[TASK] interstitial H near the interface of SiO2 on Si(001) under 1.5% biaxial tension, 5.5 Å into the amorphous SiO2 from interface 1, bonded to 1 O at charge +1, bonded to 1 Si at charge -1 (remark: one site in one model; shallow levels aren't counted): q(EF = E_VBM), Si = 1 e, equilibrium charge state at EF = EC in Si = -1 e